Computed values

Compound & Space group & Case & Method & Remark & Result \\
\hline
insertion reaction ZrCl₄ + SiCl₂ → Zr(SiCl₃)Cl₃ in the gas phase & - & - & ωB97X-D3(BJ) & the bond is only partly broken in the product & reaction entropy at 298 K and 1 bar -156.7 J/(mol K); zero-point contribution to the reaction enthalpy 5.1 kJ/mol \\
gas-phase reaction InH2(OEt) → InH2 + OEt & - & - & ωB97M-V//PBE0-D3(BJ) & not checked against measurements & bond dissociation enthalpy at 298 K 323.7 kJ/mol; Gibbs energy of reaction at 298 K and 1 bar 275 kJ/mol; Gibbs energy of reaction at 500 K and 1 bar 242 kJ/mol; Gibbs energy of reaction at 700 K and 1 bar 209 kJ/mol \\
Si(111) surface with each outermost Si atom capped by one H atom & - & F atom (bonded to Si of the surface; one of 2 alike) of reacted ClF3 (split into ClF (with no bond to the surface) and 2 × F (on Si)), adsorbate coverage of 0.87 per nm² & HSE06 ΔSCF on r2SCAN+rVV10 geometries & other products may be lower & core-level F 1s binding energy (from the vacuum level of the adsorbate-free surface, calibrated to one measured line) 690.01 eV \\
amorphous-like RuO₂ layer on Ru(0001) with 3.8 surface OH per nm² (modelling Ru's native oxide) & - & reaction O-H* + Hf(NMe2)4 → O-Hf(NMe2)3* + HNMe2 (Hf(NMe2)4 = tetrakis(dimethylamido)hafnium) at a full inhibitor layer of aniline (bound by aniline + OH* → C6H6N* + H2O; 3.8 per nm²), less one molecule per cell,, 1.57 nm² supercell, gas pressure 10 Pa & transition-state theory on rev-vdW-DF2//r2SCAN+rVV10 & not checked against measurements; from a constrained structure, not a true saddle; its electronic state is in doubt; one patch of a glass that a learned potential made; the top may be a constrained point on the way into the layer; with estimated vibrations & log10 of the rate constant of the reaction from the adsorbed state in s⁻¹ (250 °C) 3.4 \\
amorphous InGaZnO₄ generated with a cooling rate of 270 K/ps & - & O atom (of a hydroxyl; neighbours Ga at 1.89 Å (which has 4 O), Zn at 2.00 Å (4 O), In at 2.48 Å (6 O); H at 1.017 Å; 1.02 Å from the defect) at interstitial H (charge +1; as a hydroxyl; nearest metals Zn at 2.4 Å, In at 2.6 Å, Ga at 2.6 Å, In at 2.8 Å and In at 2.9 Å) & HSE06 ΔSCF on r2SCAN geometries & a learned potential made the glass; without the cell's charged background, about 0.2 eV higher per unit of positive charge & core-level O 1s binding-energy shift (relative to its element's mean in the defect-free film) 1.34 eV \\
pristine Ru(0001) & - & ordered monolayer of the carboxylic acid C5H10O2 (R-COOH → RCOO* + ½ H2, R = butyl), Γ = 4.54 molecules nm⁻², 2/cell & optB88-vdW on rev-vdW-DF2 geometries & this kind of calculation missed its lab check; such changes were mostly too negative; noisy by about 0.05 eV & change in work function on coating -1.53 eV \\
CH₃CHCHC(CH₃)O on the Al-terminated (001) surface of θ-phase CuAl₂ & - & - & r2SCAN+rVV10//rev-vdW-DF2 & the same calculation in rev-vdW-DF2 missed its lab check & adsorption energy (negative if bound) -2.66 eV; formation energy (against CH4(g), H2O(g) and H2(g)) 3.42 eV \\
fragmentation of surface-bound Al(N(CH₃)₂)I2 into AlI₂ and N(CH₃)₂ adsorbates on the aluminum-terminated (110) facet of Al₃Ti & - & - & harmonic transition-state theory on r2SCAN+rVV10//rev-vdW-DF2 & the same calculation in rev-vdW-DF2 missed its lab check on barriers & log10 of the forward rate constant in s⁻¹ (200 °C) 4.1; log10 of the forward rate constant in s⁻¹ (300 °C) 5.7; log10 of the forward rate constant in s⁻¹ (400 °C) 6.9; log10 of the backward rate constant in s⁻¹ (300 °C, per site at unit coverages) 7.0; log10 of the reaction probability per collision from the gas (300 °C) 0.0 \\
pristine Mo(110) & - & C atom (bonded to H and 2 C, and to 2 Mo of the surface; one of 4 alike) of intact adsorbed Ru(EtCp)2, adsorbate coverage of 0.89 per nm² & r2SCAN+rVV10 & partly dissociated, with a bond stretched by over 18% & bond length C-H 1.13 Å; shortest bond length C-C 1.49 Å; longest bond length C-C 1.52 Å; shortest bond length C-Mo (to the surface) 2.24 Å; longest bond length C-Mo (to the surface) 2.38 Å; height above the adsorbate-free surface's top heavy atom 1.9 Å \\
SiH₂Cl₂ + HN(CH₃)₂ → SiHCl₂N(CH₃)₂ + H₂ protolysis transition state in the gas phase & - & singlet pathway & ωB97X-D3(BJ) & - & H-H distance (forming bond) 1.08 Å; H-H Mayer bond order (forming bond) 0.46 \\
a-Si₃N₄ surface bearing 4.3 NH₂ groups and 4.3 NH groups per nm² & - & reaction [C2H3O2]* + HfCp2Me2 → Me* + [C2H3O2]Hf(C5H5)2Me (HfCp2Me2 = bis(cyclopentadienyl)dimethylhafnium) at a full inhibitor layer of acetic acid (bound by AcOH + NH2* → C2H3O2* + NH3; 4.3 per nm²), less one molecule per cell,, 1.16 nm² supercell, gas pressure 10 Pa & transition-state theory on ωB97M-V//r2SCAN+rVV10 & not checked against measurements; its edge-sharing tetrahedra may be unusually reactive; one patch of a glass that a learned potential made; the slab has a lower form; with estimated vibrations & log10 of the rate constant of the reaction from the adsorbed state in s⁻¹ (250 °C) -11.3 \\
the reaction Ir(cyclo[CCH2CH2CHCHCH2CH2CH])(Cp)* → Ir(Cp)* + cyclo[CCH2CH2CHCHCH2CH2CH]* on Ir(211) & - & - & harmonic transition-state theory on r2SCAN+rVV10//rev-vdW-DF2 & the same calculation in rev-vdW-DF2 missed its lab check on barriers; the barrier may be far too high, as the path may not begin at the reactant's lowest pose & log10 of the forward rate constant in s⁻¹ (200 °C) 3.3; log10 of the forward rate constant in s⁻¹ (300 °C) 5.1; log10 of the forward rate constant in s⁻¹ (400 °C) 6.5; log10 of the backward rate constant in s⁻¹ (300 °C, per site at unit coverages) -3.8 \\
single Cl₂ molecule on suspended single-layer h-BN containing a one-ring, six-atom vacancy with 6 singly H-terminated edge atoms & - & physisorbed configuration & r2SCAN+rVV10 & the molecule can also react with the sheet & Cl-Cl bond length in the molecule 2.026 Å; largest displacement of an atom of the sheet 0.20 Å; net spin moment 0.00 μB \\
4H polytype of SiC (P6₃mc) with aluminum substituted for 2.08% of its carbon atoms (1.0×10²¹ dopants per cm³) & - & periodically repeated neutral dopants, h site coordinated by 4 Si, r2SCAN lattice constants of the pristine host, site symmetry 3m, no SOC & LAK on r2SCAN geometries & not checked against measurements & theoretical band gap of the undoped host 3.008 eV \\
amorphous In-Zn mixed oxide with a molar In-to-Zn ratio of 1:1 & - & Zn atom (bonded to 4 O; 3.94 Å from the defect) at interstitial H (charge +1; as a hydroxyl; nearest metals Zn at 2.5 Å, Zn at 2.6 Å, Zn at 2.6 Å, Zn at 2.7 Å and Zn at 2.7 Å) & r²SCAN & such values missed their lab check; a learned potential made the glass; the structure isn't a minimum in HSE06; includes a lasting rearrangement of the glass & quadrupole coupling C_Q of ⁶⁷Zn 14.0 MHz; field-gradient asymmetry η 0.82 \\
amorphous In-Ga-Zn oxide (In:Ga:Zn = 1:1:4) & - & O atom (bonded to 1 Ga and 2 Zn; 3.57 Å from the defect) at interstitial H (charge -1; as a hydroxyl; nearest metals Zn at 2.4 Å, Zn at 2.6 Å, Zn at 2.6 Å, Ga at 2.7 Å and In at 2.7 Å) & HSE06 on r2SCAN geometries & such values missed their lab check; a learned potential made the glass; the structure isn't a minimum in HSE06; it may ionize in a larger cell; metals trap two of the electrons, and in HSE06 such forms are almost never as stable as charge +1 & quadrupole coupling C_Q of ¹⁷O 5.13 MHz \\
sinoite (disilicon dinitride oxide) & - & silicon vacancy (VSi), charge -3, spin 1/2, about C1 symmetry, nucleus: N with 2 Si at 1.65 to 1.67 Å, with the most spin & HSE & - & principal ¹⁴N hyperfine value (smallest in size) 5.81 MHz; principal ¹⁴N hyperfine value (middle in size) 7.26 MHz; principal ¹⁴N hyperfine value (largest in size) 107 MHz; core-polarization part of the isotropic ¹⁴N hyperfine coupling -33.2 MHz \\
gaseous CHCl2I & - & name: dichloroiodomethane & ωB97M-V//ωB97X-D3(BJ) & - & change in the cation's energy on relaxing from the neutral's geometry -0.16 eV; change in the anion's energy on relaxing from the neutral's geometry (the anion is in loosely held pieces) -1.36 eV \\
the reaction Hf(N(CH3)2)2N* + H* → Hf(N(CH3)2)N* + HN(CH3)2* on Hf/N-terminated HfN(100) & - & - & optB88-vdW//rev-vdW-DF2 & this method puts whole depositions too far uphill; the program warned about an electronic state & reaction energy (each species adsorbed separately) 1.64 eV \\
amorphous mixed oxide of indium, gallium and zinc in the atomic proportions 2:1:1 & - & In atom (bonded to 5 O; 3.81 Å from the defect) at an O vacancy holding one H (charge +1; as H on metal; the missing O was bonded to 1 Ga and 2 Zn; nearest metals Ga at 1.9 Å, Zn at 2.0 Å, Zn at 2.8 Å, Zn at 3.0 Å and Zn at 3.3 Å) & HSE06 on r2SCAN geometries & such values missed their lab check, which had only other elements; a learned potential made the glass & quadrupole coupling C_Q of ¹¹⁵In 304 MHz \\
C₂H₅(ads) → CH₃(ads) + CH₂(ads) on ZrSi₂(021) (Si termination, axis order c < a < b) & - & - & RPBE//rev-vdW-DF2 & - & activation barrier from the adsorbed reactant 2.32 eV \\
otherwise H-terminated Ge(110) & - & band of the bend of GeH bonded to two Ge (the lower in wavenumber of 2 such; one mode per cell) at the reacting site after the step GeH3* → GeH* + H2(g) (at two bonded surface atoms (Ge-GeH3 and Ge-H)), 1.4 nm² surface cell & GGA-PBEsol & the product may have lower forms & harmonic wavenumber 424 cm-1 \\
reaction Rh(cod)(Cp)* + O* → Rh(cod)* + cyclo[CH(O)CHCHCHCH]* on Rh(111) precovered with 7.6 O per nm² & - & 1.57 nm² cell, cod: 1,5-cyclooctadiene & optB88-vdW//rev-vdW-DF2 & the same calculation in rev-vdW-DF2 missed its lab check on clean surfaces' barriers; the layer rearranges into a higher form than its reference, and a lower one may exist; the barrier may be too high, as the path starts above the reactants' lowest state; the search may have missed a lower arrangement of the layer; the barrier may be too low, as DFT didn't follow the whole path; the path may rise further; only an estimate, as no saddle converged & activation barrier from the separately adsorbed reactants 1.89 eV \\
ordered Hf₀.₅Zr₀.₅O₂ & Pc, monoclinic & sodium at an interstitial site (Naᵢ), ordered alloy, lowest-energy configuration along the migration path & GGA-PBEsol & a rival form or path lies close; not checked against measurements & relaxation volume (charge +1, Fermi level at the valence band top) 11.0 Å³; relaxation volume (charge +1, Fermi level at the conduction band bottom) 13.3 Å³ \\